crystal; symmetry; case; theory; remark; net spin moment [μ_B/atom]
EuPd2Sn2; P4/nmm, No. 129; -; r2SCAN meta-GGA; -; 1.39
Co3FeMnNi3; P-4m2, No. 115; P = 3 GPa; DFT (PBEsol); -; 1.36
MoNb3O8; Cmmm, No. 65; -3% (100) biaxial strain, out-of-plane dimension fixed; r2SCAN meta-GGA; -; 0.21
CdCoO3; P4/mmm, No. 123; initial symmetry P4/mbm; LDA+U; -; 0.49
F6Na2V; P-3m1, No. 164; -; DFT (PBE); -; 0.11
ClFeO; -; nanosheet; HSE06 hybrid DFT; not the ground state; 1.67
CuO4PV; P21/c, No. 14; -; PBE+U; -; 0.00
Cs2TlNiF6; Fm-3m; -; RPBE; -; 0.10
Co2WMoO8; C2/m; -; r2SCAN meta-GGA; -; 0.50
SrCaFeTaO6; F-43m; -; DFT (PBEsol); -; 0.45
MnO3Ti-II; -; -2.25% (0001) biaxial strain; DFT (PBEsol); -; 0.00
AgCr2Te4; Fd-3m, No. 227; +1% (001) biaxial strain; vdW-DF-cx; -; 0.78
Co2MgO3; P3m1, No. 156; -; DFT (PBE); not the ground state; 0.99
Mg2MnV2O8; C2/c; -; PBE+U; -; 0.39
CoFePd2; Pmmm, No. 47; -; DFT (PBEsol); -; 1.38
NbRe3S6Se2; P3m1, No. 156; -; r2SCAN+D3(BJ)-ATM; doubtful; 0.17
CoNiRu2; P3m1, No. 156; -; r2SCAN meta-GGA; -; 0.64
rhodochrosite (CMnO3); -; [11-20] axis strained by +1%, remaining dimensions unchanged; DFT (PBEsol); -; 0.00
TiNbO4; Pca21; -1.2% biaxial strain in the (100) plane; DFT (PBEsol); -; 0.11
NiPt2Si2V; Pmc21, No. 26; -; revTPSS; -; 0.31
Mg2Ta2VO8; C2/c; -; PBE+U; -; 0.00
Ba2HfRuO6; P4/mmm; -; r2SCAN meta-GGA; not the ground state; 0.22
MoReSe8W2; P3m1, No. 156; -1.5% (10-10) biaxial strain; PBE+D3(BJ); -; 0.00
IrO2; Fm-3m, No. 225; using the HfO2 cell parameters; DFT (PBE); -; 0.00
CCrMoN; R3m, No. 160; -; revPBE; -; 0.31
Au2CdPr; Fm-3m, No. 225; +2.25% (001) biaxial strain, out-of-plane dimension fixed; DFT (PBEsol); not the ground state; 0.59
N4Ti2VZr; P2/m, No. 10; +1% (010) biaxial strain; DFT (PBEsol); -; 0.08
Mo2Ni3P; P63/mmc, No. 194; -; DFT (PBE); -; 0.07
PbCaFeNbO6; F-43m; -; r2SCAN meta-GGA; -; 0.19
Fe2SeTe; P4mm, No. 99; -2.4% (001) biaxial strain; rev-vdW-DF2; -; 0.91
Ca2Mn2N; P4/mmm, No. 123; +0.5% (001) biaxial strain; DFT (PBEsol); -; 0.00
Ca3CrO6Y; R-3c, No. 167; -; r2SCAN meta-GGA; -; 0.00